DFT results

Q: What does HSE06@PBE give for PbCdS2 (R3m, No. 160)?
A: The calculated band gap is 2.0 eV.

Task: estimate the r2SCAN result for anatase TiO2 (I41/amd) (+3% biaxial strain in the (100) plane).
Answer: energy relative to the unstrained cell 17.21 meV/atom and mean in-plane stress, positive in tension 7.507 GPa

Q: What does PBEsol give for Si6Ge3CSn2 (Cm, No. 8) (-0.75% biaxial strain in the (001) plane)?
A: The density of states within about 0.4 eV of the Fermi level is 0.121 states/eV per atom.

Q: What does MACE-MPA-0 (machine-learned potential) give for ZnSiCS (P3m1, No. 156) (on the lattice of CdSiCS)?
A: The lowest optical phonon at the zone centre (negative if imaginary) is 112.0 cm⁻¹.